PbThF6 (P2/c)
functional: r2SCAN+rVV10 shifted to the HSE06 gap
long-wavelength index of refraction: 1.67
electronic contribution to the dielectric constant: 2.79
refractive index n (λ = 589 nm): 1.69
birefringence in the long-wavelength limit: 0.024
optical birefringence at 589 nm: 0.025
Abbe's number: 56

K3InV2Cl9 (P-3m1)
functional: r2SCAN+U+rVV10
energy separation to the next valence band of the same spin: 0.46 eV

Tl3Pu3HfS8 (R-3m)
functional: r2SCAN+rVV10
Tl 6s electron count per atom (filled states): 1.9
Tl 6s-band center vs. VBM (occupied states): -4.85 eV
Tl 6p electron count per atom (filled states): 0.9
Pu 6d electron count per atom (filled states): 2.0
Pu 5f electron count per atom (filled states): 5.3
Pu 5f-band center vs. VBM (occupied states): -0.66 eV

Y6Sn5 (Ibam)
functional: r2SCAN meta-GGA
plasma energy ħω_p: 1.55 eV
Fermi velocity vF (rms): 2.09 ×10⁵ m/s
interconnect figure of merit ρλ: 48.9 ×10⁻¹⁶ Ω m²
minimum plasma frequency: 1.33 eV
highest plasma frequency ωp in any direction: 1.65 eV
ρ × λ (best axis): 45.4 ×10⁻¹⁶ Ω m²

Hf3Ti3NiSb2 (P-62m)
functional: r2SCAN meta-GGA
magnitude of ms(Ni) with SOC: 0.15 μ_B

TiZnIn (P6_3/mmc)
functional: r2SCAN meta-GGA
volume per atom: 17.7 Å^3/atom

IrICl2 (P-1)
functional: r2SCAN+rVV10
effective hole mass for density of states calculations: 3.1 mₑ
NV (300 K): 1.3e+20 cm^-3
energy separation between the two highest valence bands: 0.32 eV

GaSe (gallium(II) selenide) (C2/m)
functional: r2SCAN+rVV10
mean net atomic charge of Ga from Bader analysis: 0.73 e
mean net atomic charge of Se from Bader analysis: -0.73 e

Ir8In (I4/mmm)
functional: r2SCAN meta-GGA
Ir 5d PDOS at EF (states/eV/Ir atom): 1.18
In 5s PDOS at EF (states/eV/In atom): 0.020
In 5p PDOS at EF (states/eV/In atom): 0.066

MgRuTeO6 (P4_2nm)
functional: r2SCAN meta-GGA
computed minimum direct energy gap: 1.04 eV
computed band gap with SOC: 0.96 eV

Cs2P2S6 (Immm)
functional: r2SCAN+rVV10
conduction-band effective mass: 1.30 mₑ

Li2FeBr4 (Cmmm)
functional: r2SCAN+U
modulus of elasticity in shear: 13.9 GPa
tensile modulus: 34.5 GPa
Poisson's ratio ν: 0.25
density ρ: 3.94 g cm⁻³
bulk modulus: 22.2 GPa
universal anisotropy: 0.28